First-principles data

We ran PET-OMat-S (machine-learned potential) on silver-site cadmium (site 1 of 3) in rhombohedral Pt₃Ag₅ (#166) (substitution level 1/20) and found that its substitution energy is -0.59 eV.

When TaSnSe2 (P-6m2) is calculated with r2SCAN, the density of states within about 0.4 eV of the Fermi level is 0.381 states/eV per atom.

We ran PBEsol on the (100) surface of BaCu2GaS4 (I-42m) (15.8 Å film) (remark: doubtful: the cell's symmetry or starting geometry may have kept it from a lower structure) and found that its work function is 5.25 eV.

We ran MS0 on a neutral vacant tellurium site (site 5 of 5) in monoclinic Bi₃SbSTe₅ (#8) (30-atom supercell, referenced to the pure elements) (remark: doubtful: it includes the strain energy of another functional's geometry) and found that its formation energy is 1.83 eV.

We ran r2SCAN+D3(BJ) on the (110) surface of Zr2Al3 (P4/m) (14.0 Å film) and found that its density of states within about 0.2 eV of the Fermi level is 0.623 states/eV per atom.

When tetragonal V₂Ir₃Al(110) (#123) (film thickness 5.9 Å) is calculated with r2SCAN, the work function is 4.91 eV.

When trigonal Ga₈TeSe₆S (#156) is calculated with GW (G0W0 from r2SCAN), the theoretical widest gap near the Fermi level is 1.655 eV and the theoretical gap between filled and empty levels is 1.655 eV.

We ran r2SCAN on iron-site cobalt in tetragonal MnFe₂ZnN (#123) (substitution level 1/12) and found that its density of states within about 0.4 eV of the Fermi level is 0.518 states/eV per atom, its spin polarisation near the Fermi level is -64.73 %, its net spin moment of the cell is 47.88 μB and its largest spin moment on one atom is 3.224 μB.

When a neutral Pt vacancy in Ca6RhPt (P-31c) (32-atom cell) is calculated with HSE06, the density of states within about 0.4 eV of the Fermi level is 0.497 states/eV per atom.

We ran r2SCAN on tetragonal CsTl₂NbTe₄(100) (#121) (film thickness 12.3 Å) and found that its ionization potential is 5.30 eV.

We ran PBEsol on KRuPb2O6 (P21/c) and found that its lattice constant a is 5.629 Å, its lattice constant b is 6.274 Å, its lattice constant c is 10.03 Å, its density is 7.332 g/cm³, its mean distance to the nearest neighbour is 2.053 Å and its β of the conventional cell is 123.7 °.

We ran PBEsol+DMFT on neutral hydrogen at an interstitial site in rhombohedral MnPt₃Sb₈ (#148) (24-atom simulation cell) (remark: not the ground state) and found that its largest lasting moment of a d shell in the paramagnet is 3.004 μB and its largest instantaneous moment of a d shell is 3.232 μB.

We ran r2SCAN+SOC on Y3AuZn2 (P-3m1) and found that its formation energy is -0.60 eV per atom.

When CdO (Pm-3n) is calculated with r2SCAN, the lattice constant a is 6.245 Å.

We ran r2SCAN+SOC on tetragonal ordered Ti₂Ge₀.₅Si₀.₅(101) (#124) (film thickness 9.6 Å) and found that its density of states within about 0.2 eV of the Fermi level is 0.731 states/eV per atom.

We ran r2SCAN on carbon-site sulfur (site 1 of 3) in monoclinic Hf₃Zr₂C₃N₂ (#8) (substitution level 1/9) and found that its substitution energy is 0.24 eV.

When As substituting for Ti (site 2 of 2) in D024 TiPd3 (P63/mmc) (25% As) is calculated with LDA, the density of states within about 0.4 eV of the Fermi level is 0.544 states/eV per atom.

When monoclinic Sr₃YIr₈ (#8) is calculated with MS-PBEl, the density of states within about 0.4 eV of the Fermi level is 0.889 states/eV per atom.

We ran r2SCAN on neutral boron at an interstitial site in tetragonal CaLa₃Pd₁₂ (#123) (32-atom simulation cell) and found that its largest shift of a host atom is 0.093 Å.

We ran BLYP+SOC on monoclinic MnFe₃Ni₂ (#12) (remark: doubtful) and found that its net magnetic moment is 0.85 μB per atom.

We ran AM05 on orthorhombic Hf₆In₅Sb(010) (#65) (film thickness 19.8 Å) and found that its work function is 3.57 eV.

We ran SevenNet-l3i5 (machine-learned potential) on monoclinic In₃GaAl₂N₄P₂ (#5) and found that its shear modulus (Hill average) is 37.79 GPa, its Young's modulus (Hill average) is 101.4 GPa, its highest zone-centre vibration of the computed cell is 559.2 cm⁻¹, its energy of mixing from Ga2AlN2P and In2AlN2P in the Imm2 structure is 4.894 meV/atom, its Poisson's ratio (Hill average) is 0.341 and its Vickers hardness (empirical estimate) is 5.707 GPa.

We ran vdW-DF-cx on rhombohedral ZrSe₂ (#166) and found that its hole mass (harmonic mean over directions) is 0.244 m_e.

When cobalt-site copper (site 7 of 7) in trigonal IrRh₆Co₇ (#156) (doped with 14.3% copper) is calculated with optB86b-vdW, the density of states within about 0.4 eV of the Fermi level is 1.311 states/eV per atom, the spin polarisation near the Fermi level is -9.77 %, the net spin moment of the cell is 11.53 μB and the largest spin moment on one atom is 1.758 μB.

We ran r2SCAN on a neutral Pt-on-Ni antisite in Pt2NiCu5 (Pbam) (32-atom cell) and found that its density of states within about 0.4 eV of the Fermi level is 0.642 states/eV per atom.

We ran PBEsol on monoclinic AgBi₂S₃Cl(010) (#11) (film thickness 7.9 Å) and found that its electron affinity is 4.27 eV.

When the (11-20) surface of Ba2NH (P-3m1) (5.8 Å film) is calculated with r2SCAN, the ionization potential is 1.88 eV.

When monoclinic Sr₂AgAl (#11) is calculated with PBEsol, the elastic Debye temperature is 164.8 K.

When hexagonal CsBrClF (#186) is calculated with HSE06, the formation energy is -1.48 eV per atom.

When hexagonal Sc₃O(112̄0) (#182) (film thickness 11.1 Å) is calculated with SevenNet-0 (machine-learned potential), the surface energy is 0.86 J/m².

We ran HISS on gallium-site mercury (next to 3 Pd, 2 Pt and 6 Ti) in hexagonal Ti₂PtPdGa₂ (#187) (doped with 25% mercury) and found that its density of states within about 0.4 eV of the Fermi level is 0.414 states/eV per atom.

We ran HSE06+D3(BJ) on monoclinic WMo₄S₄Se₆ (#8) and found that its theoretical smallest direct gap is 1.986 eV.